DFT results

With r²SCAN with HSE06 band edges, we obtain for Y-site Na (NaY) in trigonal YOF (in the growth that favours it most, with chemical potentials relative to the elements of -2.4 eV for Na and -8.04 eV for Y) (remark: not checked against measurements) a formation energy with Fermi level at valence band top (charge 0) of 3.67 eV, a formation energy with Fermi level at valence band top (charge -1) of 5.26 eV, a formation energy with Fermi level at valence band top (charge -2) of 6.97 eV and a formation energy with Fermi level in mid gap of 0.33 eV.

Calculations on vacancy-mediated Ni diffusion in cubic TiN [#225] (on N's site, paired with a vacancy of N) with r²SCAN (remark: not checked against measurements) yield a solute-vacancy binding energy (positive if they attract) of 0.03 eV.

Calculations on a single gas-phase pair of neutral Sr and La atoms (lowest electronic state found, spin-unrestricted) with scalar-relativistic MP2 (remark: unlike r2SCAN's) yield a net number of unpaired spins (0.6 Å apart) of 1, a net number of unpaired spins (1.5 Å apart) of 3 and a net number of unpaired spins (2.2 Å apart) of 1.

With r²SCAN+rVV10, we obtain for a free-standing (100) film of 6 cation layers cut from polar orthorhombic (Pca21) Hf0.5Zr0.5O2 (polar axis c, Hf and Zr in alternate planes, with 1 H2O taken up on each face per 26 Å² cell) (remark: not checked against measurements) a mean cation Bader charge in cation layer 1 (counted from the polarization's positive face) of 2.65 e, a mean cation Bader charge in cation layer 2 (counted from the polarization's positive face) of 2.67 e, a mean cation Bader charge in cation layer 3 (counted from the polarization's positive face) of 2.67 e, a mean cation Bader charge in cation layer 4 (counted from the polarization's positive face) of 2.67 e, a mean cation Bader charge in cation layer 5 (counted from the polarization's positive face) of 2.67 e and a mean cation Bader charge in cation layer 6 (counted from the polarization's positive face) of 2.65 e.

With vdW-DF2, we obtain for SiH3 on Ru(0001) precovered with 0.25 ML O in hcp sites, (2×2) cell (coverage 0.99 per nm², intact) (remark: at best metastable, as a reacted form is lower in r2SCAN+rVV10) a shortest bond from adsorbate Si to surface Ru of 2.50 Å.

With r²SCAN+rVV10, we obtain for t-phase HfO2 (space group P42/nmc) with 6.25 cation% Ti (clamped to the polar phase's (001) plane at -1% biaxial strain, in its own lowest orientation, one quasi-random Hf30Ti2O64 cell) (remark: this method missed its lab check; the tetragonal cell is distorted, and is tetragonal only on average) an energy relative to the polar Pca21 film of 61.4 meV per formula unit.

With BEEF-vdW on rescaled rev-vdW-DF2 geometries, we obtain for Al-terminated Al3Ti(110) with one Al atom in the surface plane replaced by O (O relaxes off the site) (remark: the same calculation in rev-vdW-DF2 missed its lab check on pure metals) a substitution energy (O taken from gaseous H2O minus H2, Al returned to solid Al) of -0.41 eV and a segregation energy (from the like site 5.4 Å deep, negative if this site is favored) of -2.15 eV.

Calculations on a nitrogen vacancy located in the (21-30) 180° domain wall of wurtzite-structure AlN (an IDB* with a kink every 2½ cells, whose step moves those kinks, at +4% biaxial strain across the polar axis, charge +1, one defect per 83 Å² of wall) with LDA on r²SCAN+rVV10 geometries (remark: not checked against measurements) yield a barrier for the same area of wall without the defect of 0.598 eV.

With B3LYP-D4/C-PCM, we obtain for the fourth transition state in the aqueous cleavage of the Si-N bond of Si(NH2)3-NHSi(NH2)3 (a cluster model of silicon nitride) by HF2⁻ (3 further explicit waters, etchant at 1 mol/L, associative path; at this point: Si-N breaks) a Si-N distance (bond to the leaving group) of 2.438 Å and a magnitude of the imaginary frequency of 126 cm-1.

With r²SCAN + T-matrix and Boltzmann transport, we obtain for W on C's site in C [Fd-3m] (neutral, 2 unpaired electrons, 1e20 defects/cm³) (remark: this method missed its lab check; leaves out scattering by the defect's spin or reorientation) a mean phonon-defect scattering rate from the force-constant change alone (4 THz) of 0.58 ns⁻¹, a mean phonon-defect scattering rate from the force-constant change alone (6 THz) of 3.2 ns⁻¹, a mean phonon-defect scattering rate from the force-constant change alone (8 THz) of 13 ns⁻¹, a mean phonon-defect scattering rate from the force-constant change alone (12 THz) of 220 ns⁻¹, a mean phonon-defect scattering rate from the force-constant change alone (16 THz) of 200 ns⁻¹ and a mean phonon-defect scattering rate from the force-constant change alone (24 THz) of 120 ns⁻¹.

With r²SCAN+rVV10//rev-vdW-DF2, we obtain for Ta(NH2) adsorbed on the N-terminated (10-11) surface of ε-TaN (remark: the same calculation in rev-vdW-DF2 missed its lab check) a formation energy (against Ta(s), NH3(g) and H2(g)) of -0.56 eV.

Calculations on OH-terminated amorphous Al2O3 (restructured, HCl uptake of 3.6 molecules nm⁻²) (1.11 nm² cell) with HSE06//r²SCAN+rVV10 (remark: a rebuilt layer, which a real surface needn't reach; one patch of a glass that a learned potential made) yield a shift of the vacuum level from the unmodified surface (against the potential deep in the slab) of 1.97 eV.

Calculations on Ga–Sb bond cleavage in GaCl2(H2O)-SbH2 (a cluster model of GaSb) by HBr in aqueous solution (3 further explicit waters, etchant at 1 mol/L, its parts already together, a path on which the metal first binds the new group) with r²SCAN-D4/SMD//B3LYP-D4 (remark: this method missed its lab check; includes the metal's uptake of water; the metal may hold too few waters) yield a Gibbs energy of the first transition state relative to the separated reactants (Ga-Br forms and Ga-O breaks, 25 °C) of 35.4 kJ/mol, a Gibbs energy of the first intermediate relative to the separated reactants (with the bond whole and a new group other than water on the metal, 25 °C) of -6.7 kJ/mol, a Gibbs energy of the second transition state relative to the separated reactants (H transfer, 25 °C) of 61.3 kJ/mol, a Gibbs energy of the second intermediate relative to the separated reactants (with the bond whole and a new group other than water on the metal, 25 °C) of 45.7 kJ/mol, a Gibbs energy of the third transition state relative to the separated reactants (Ga-Sb breaks, 25 °C) of 55.9 kJ/mol and a Gibbs energy of the product complex relative to the separated reactants (25 °C) of -4.5 kJ/mol.

Calculations on HfCl4 adsorbed on a full inhibitor layer of HCOOH (bound by HCOOH + OH* → CHO2* + H2O; 4.1 per nm²), less one molecule per cell, on amorphous SiO2 with 4.1 OH per nm² (1.45 nm² cell, gas at 10 Pa) with transition-state theory on optB88-vdW//r²SCAN+rVV10 (remark: not checked against measurements; one patch of a glass that a learned potential made; the slab has a lower form; with estimated vibrations) yield a log10 of the equilibrium fractional coverage by the intact molecule, ignoring reactions (250 °C) of -3.5.

With HISS, we obtain for missing O atom with F added, near the boundary of amorphous HfO2 on amorphous InGa3Zn2O8 (0.2 Å into the amorphous HfO2 from interface 1) (remark: one site in one model; includes a wider rearrangement of the stack; a lower structure may be missing; not checked against measurements) a passivation reaction energy (negative if exothermic) exchanging atoms with F2 molecules (Fermi level at mid-gap of amorphous InGa3Zn2O8) of -2.35 eV and a passivation reaction energy (negative if exothermic) from HF, releasing 1/2 H2 (Fermi level at mid-gap of amorphous InGa3Zn2O8) of 0.69 eV.

With r²SCAN with semicore states, we obtain for an In atom (bonded to 6 O at 2.06 to 2.33 Å) in amorphous InGaZnO4 (defect-free, quenched sample 8) (remark: such values missed their lab check, which had only other elements; a learned potential made the glass) a quadrupole coupling C_Q of ¹¹⁵In of -251 MHz.